DFT results

## NaInS2 (space group R-3m)
DFT-PBEsol results
elastic constant C44: 26.89 GPa
Poisson's ratio (Voigt–Reuss–Hill average): 0.248
longitudinal wave speed c_L in a polycrystal: 4.772 km/s
polycrystalline transverse sound velocity: 2.761 km/s
Debye temperature (elastic): 332.1 K

## yellow TlI
r²SCAN+rVV10 results
computed E_g^dir: 2.412 eV
experiment: band gap = 2.79 eV

## SnSi2Ge3 (space group P3m1), neutral antisite Sn on the Si sublattice (site 1 of 2), 24-atom supercell
vdW-DF-C09 results
mean density of states in a window of roughly ±0.4 eV centred on E_F: 0.067 states/eV per atom

## ordered Hf0.5Zr0.5O2 (space group P21), (001) surface plane, slab thickness = 15.6 Å
DFT-PBEsol results
E_vac − E_CBM: 1.5 eV

## AgCuAl2 (space group P4mm), (110) surface plane, slab thickness = 4.0 Å
DFT-PBE results
remark: doubtful
mean density of states in a window of roughly ±0.2 eV centred on E_F: 0.375 states/eV per atom

## SiSe2 (space group Ibam), neutral antisite Se on the Si sublattice, 36-atom supercell
DFT-HSE06 results
computed width of the largest electronic gap close to E_F: 1.889 eV
computed HOMO-LUMO gap: 1.889 eV
experiment: undoped SiSe2 (phase not stated): band gap = 2.4 eV

## KNaTe (space group Pnma), (001) surface plane, slab thickness = 9.2 Å
DFT-r2SCAN results
ionisation energy: 3.6 eV

## Li2IrReO6 (space group R-3), neutral Re vacancy, 40-atom cell
DFT-PBE results
computed HOMO-LUMO gap: 0.000 eV

## NiZnAs2Te2 (space group Pmn21)
DFT-PBE results
mean density of states in a window of roughly ±0.4 eV centred on E_F: 0.319 states/eV per atom

## ordered W0.5Mo0.5S2 (space group C2/m), ultrathin sheet, layer count 1
LAK results
ionisation energy: 6.0 eV

## BiSbSe3 (space group Pnma), (100) surface plane, slab thickness = 5.8 Å
DFT-r2SCAN results
ionisation energy: 5.6 eV

## SiC3 (space group Cc)
DFT (LDA) results
E_f: 0.6 eV per atom

## SnSi2CGe2 (space group Imm2), (100) surface plane, slab thickness = 3.6 Å
DFT-PBEsol results
E_vac − E_CBM: 4.0 eV

## TiNbCo4 (space group F-43m), neutral antisite Ti on the Nb sublattice, 24-atom supercell
DFT-PBEsol results
average nearest-neighbor outward relaxation at the defect site: -0.010 angstrom
largest displacement magnitude among host-lattice atoms: 0.028 angstrom

## ScAgP2S6 (space group P-31c)
DFT-r2SCAN results
effective mass of electrons: 2.34 m0

## thenardite (Na2SO4) (space group Fddd), (001) surface, 9.3 Å film
WC results
remark: doubtful: it includes the strain energy of another functional's geometry
E_surf: 0.4 J/m2

## HfZrTiN3 (space group Imm2), (010) surface, 8.9 Å film
revPBE results
workfunction: 1.9 eV

## ordered Hf0.5Zr0.5Se2 (space group P-3m1), neutral Hf vacancy, 24-atom supercell
DFT-PBE results
remark: doubtful
M_tot per cell: 2.073 μ_B
largest local magnetic moment (spin contribution): 0.352 μ_B

## Ta2NbWAl12 (space group Pmmm), Zn incorporated on the Al sublattice (site 1 of 6), 1 in every 24 substituted
DFT (LDA) results
remark: doubtful: it includes the strain energy of another functional's geometry
substitutional energy: -0.1 eV

## AgSn2 (space group Fm-3m)
DFT-PBE results
lattice parameter a: 6.794 angstrom
calculated density: 7.313 g/cc
average nearest-neighbor distance: 2.942 angstrom
min. internuclear distance: 2.942 angstrom

## ordered Cd0.5Hg0.5S (space group R3m), (11-20) surface plane, slab thickness = 4.1 Å
HSE06@PBE results
ionisation energy: 6.3 eV

## Mn3Sn, (0001) film, about 8 Å thick, with Fe for the outermost Mn
DFT-r2SCAN results
remark: doubtful
workfunction: 4.5 eV

## Ga2AsSb (space group R3m)
DFT-PBEsol results
mean density of states in a window of roughly ±0.4 eV centred on E_F: 0.045 states/eV per atom

## delta-TiH2, (110) surface plane, slab thickness = 6.2 Å
RPBE results
workfunction: 2.5 eV

## monoclinic ZrO2, (010) surface plane, slab thickness = 5.2 Å
DFT (LDA) results
ionisation energy: 4.2 eV

## NbN (space group P-3m1), Cl incorporated on the N sublattice, 1 in every 18 substituted
DFT-PBEsol results
mean density of states in a window of roughly ±0.4 eV centred on E_F: 0.334 states/eV per atom

## SrNiO2 (space group Cmcm), (001) surface plane, slab thickness = 7.4 Å
DFT-PBEsol results
E_vac − E_CBM: 3.2 eV

## BaSrTiSnO6 (space group Pmm2), neutral interstitial H atom, 30-atom supercell
DFT (LDA) results
computed width of the largest electronic gap close to E_F: 3.093 eV
computed HOMO-LUMO gap: 0.000 eV

## ordered Rb0.5Na0.5HO (space group Pm)
DFT-PBE results
lattice parameter a: 4.296 angstrom
b lattice parameter: 4.130 angstrom
c-axis length: 6.149 angstrom

## Sc2InAlO6 (space group R3), neutral In vacancy, 40-atom cell, from the pure elements
DFT (LDA) results
remark: doubtful: it includes the strain energy of another functional's geometry
energy of formation: 8.4 eV

## Si3GeSn2 (space group P3m1)
PBE+D3 results
mean density of states in a window of roughly ±0.4 eV centred on E_F: 0.048 states/eV per atom

## ScInGaAlS6 (space group R3), Mg incorporated on the Ga sublattice, 1 in every 4 substituted
WC results
computed width of the largest electronic gap close to E_F: 1.218 eV
computed HOMO-LUMO gap: 0.000 eV